Computed values

## clean W(110) surface, reaction [C4H9S]* + Si(OH)(OtBu)3 → OH* + [C4H9S]Si(OtBu)3 (Si(OH)(OtBu)3 = tris(tert-butoxy)(hydroxy)silane) at a full inhibitor layer of butanethiol (bound by BuSH → C4H9S* + ½ H2; 6.1 per nm²), A = 1.48 nm² per cell
rev-vdW-DF2//r²SCAN+rVV10 results
remark: not checked against measurements; a surface atom is drawn up, over an unknown barrier; an inhibitor lifts off the surface, over an unknown barrier; from a constrained structure, not a true saddle
transition-state energy (relative to the separated reactants): 11.61 eV
activation barrier (from the adsorbed state): 12.16 eV

## clean TiN(100), reaction [C6H5O3P]H* + MoCl5 → [C6H5O3P]MoCl4* + HCl at a full inhibitor layer of phenylphosphonic acid (bound by PhPO3H2 → PC6H6O3* + ½ H2; 4.5 per nm²), less one molecule per cell,, A = 1.78 nm² per cell
optB88-vdW//r²SCAN+rVV10 results
remark: not checked against measurements; an unconfirmed saddle
transition-state energy (relative to the separated reactants): 0.23 eV